Calculated properties

ωB97M(2)//PBE0-D3(BJ) run on gas-phase reaction [GaMe2(NH2)]2 → 2 GaMe2(NH2) (remark: not checked against measurements) finished: Δ_dissH(298 K) = 187.3 kJ mol⁻¹
PBE0-D3(BJ) run on gas-phase reaction Al2(CH3)4Cl2 → 2 Al(CH3)2Cl (remark: not checked against measurements) finished: enthalpy change of dissociation at 298 K = 132.6 kJ mol⁻¹, ΔrS(298 K, 1 bar) = 203 J/(mol K)
r²SCAN-D4//PBE0-D3(BJ) run on gas-phase reaction [Al(vinyl)3]2 → 2 Al(vinyl)3 (remark: not checked against measurements) finished: Δ_dissH(298 K) = 113.1 kJ mol⁻¹
PBE0-D3(BJ) run on gas-phase reaction [Au(iPr-fmd)]2 → 2 Au(iPr-fmd), iPr-fmd: N,N'-diisopropylformamidinato (remark: not checked against measurements) finished: Δ_dissH(298 K) = 520.2 kJ mol⁻¹, entropy change of the reaction at 298 K and 1 bar = 255 J/(mol K)
PBE0-D3(BJ) run on the gas-phase reaction Mo2O4Br4 → 2 MoO2Br2 (remark: not checked against measurements) finished: enthalpy change of dissociation at 298 K = 25.1 kJ mol⁻¹, ΔrS(298 K, 1 bar) = 174 J/(mol K)
ωB97M(2)//PBE0-D3(BJ) run on gas-phase reaction [MoH5]2 → 2 MoH5 (remark: not checked against measurements; far from the other functionals) finished: Δ_dissH(298 K) = 371.4 kJ mol⁻¹
ωB97M-V//PBE0-D3(BJ) run on gas-phase reaction [Lu(NEtMe)3]2 → 2 Lu(NEtMe)3 (remark: not checked against measurements) finished: Δ_dissH(298 K) = 264.8 kJ mol⁻¹, ΔG_rxn at 298 K and 1 bar = 202 kJ mol⁻¹, ΔG_rxn at 500 K and 1 bar = 158 kJ mol⁻¹, ΔG_rxn at 700 K and 1 bar = 115 kJ mol⁻¹
PBE0-D3(BJ) run on the gas-phase reaction [V(NHMe)4]2 → 2 V(NHMe)4 (remark: not checked against measurements; a ground state's spin is unsure) finished: Δ_dissH(298 K) = 68.1 kJ mol⁻¹, entropy change of the reaction at 298 K and 1 bar = 237 J/(mol K)
PBE0-D3(BJ) run on gas-phase reaction [La(OMe)3]2 → 2 La(OMe)3 (remark: not checked against measurements) finished: Δ_dissH(298 K) = 196.6 kJ mol⁻¹, entropy change of the reaction at 298 K and 1 bar = 184 J/(mol K)
ωB97M(2)//PBE0-D3(BJ) run on gas-phase reaction [LuH3]2 → 2 LuH3 (remark: not checked against measurements) finished: Δ_dissH(298 K) = 264.5 kJ mol⁻¹
CCSD(T)//PBE0-D3(BJ) run on gas-phase reaction [Cd(NH2)2]2 → 2 Cd(NH2)2 (remark: not checked against measurements) finished: Δ_dissH(298 K) = 123.0 kJ mol⁻¹
CCSD(T)//PBE0-D3(BJ) run on the gas-phase reaction [SnBr4]2 → 2 SnBr4 (remark: the dimer is a loose pair) finished: Δ_dissH(298 K) = 16.1 kJ mol⁻¹
r²SCAN-D4//PBE0-D3(BJ) run on gas-phase reaction [BCl2Br]2 → 2 BCl2Br (remark: not checked against measurements; the dimer is a loose pair) finished: Δ_dissH(298 K) = 7.7 kJ mol⁻¹
r²SCAN-D4//PBE0-D3(BJ) run on gas-phase reaction [AlCl2(NMe2)]2 → 2 AlCl2(NMe2) (remark: not checked against measurements) finished: Δ_dissH(298 K) = 270.3 kJ mol⁻¹
CCSD(T)//PBE0-D3(BJ) run on the gas-phase reaction [Sr(NMe2)2]2 → 2 Sr(NMe2)2 (remark: not checked against measurements) finished: Δ_dissH(298 K) = 284.1 kJ mol⁻¹
PBE0-D3(BJ) run on gas-phase reaction [ZnCl(OiPr)]2 → 2 ZnCl(OiPr) (remark: not checked against measurements) finished: Δ_dissH(298 K) = 184.8 kJ mol⁻¹, entropy change of the reaction at 298 K and 1 bar = 177 J/(mol K)
r²SCAN-D4//PBE0-D3(BJ) run on gas-phase reaction [Hf(OiPr)4]2 → 2 Hf(OiPr)4 (remark: not checked against measurements) finished: Δ_dissH(298 K) = 151.9 kJ mol⁻¹
PBE0-D3(BJ) run on the gas-phase reaction [Hf(OMe)4]2 → 2 Hf(OMe)4 (remark: not checked against measurements) finished: Δ_dissH(298 K) = 132.2 kJ mol⁻¹, entropy change of the reaction at 298 K and 1 bar = 184 J/(mol K)
ωB97M(2)//PBE0-D3(BJ) run on gas-phase reaction [VBr4]2 → 2 VBr4 (remark: not checked against measurements; a ground state's spin is unsure; the dimer is a loose pair) finished: Δ_dissH(298 K) = 14.4 kJ mol⁻¹
PBE0-D3(BJ) run on gas-phase reaction [Li(OEt)]2 → 2 Li(OEt) (remark: not checked against measurements) finished: Δ_dissH(298 K) = 241.4 kJ mol⁻¹, entropy change of the reaction at 298 K and 1 bar = 167 J/(mol K)
PBE0-D3(BJ) run on gas-phase reaction [V(OH)4]2 → 2 V(OH)4 (remark: not checked against measurements; a ground state's spin is unsure) finished: Δ_dissH(298 K) = 85.8 kJ mol⁻¹, entropy change of the reaction at 298 K and 1 bar = 204 J/(mol K)
ωB97M-V//PBE0-D3(BJ) run on gas-phase reaction [Ca(NEt2)2]2 → 2 Ca(NEt2)2 (remark: not checked against measurements) finished: Δ_dissH(298 K) = 233.9 kJ mol⁻¹, ΔG_rxn at 298 K and 1 bar = 164 kJ mol⁻¹, ΔG_rxn at 500 K and 1 bar = 118 kJ mol⁻¹, ΔG_rxn at 700 K and 1 bar = 73 kJ mol⁻¹
ωB97M-V//PBE0-D3(BJ) run on gas-phase reaction [Mo(NMe2)4]2 → 2 Mo(NMe2)4 (remark: not checked against measurements; the dimer is a loose pair) finished: Δ_dissH(298 K) = 21.9 kJ mol⁻¹, ΔG_rxn at 298 K and 1 bar = -26 kJ mol⁻¹, ΔG_rxn at 500 K and 1 bar = -62 kJ mol⁻¹, ΔG_rxn at 700 K and 1 bar = -98 kJ mol⁻¹
CCSD(T)//PBE0-D3(BJ) run on the gas-phase reaction [PbEt2]2 → 2 PbEt2 (remark: not checked against measurements) finished: Δ_dissH(298 K) = 43.1 kJ mol⁻¹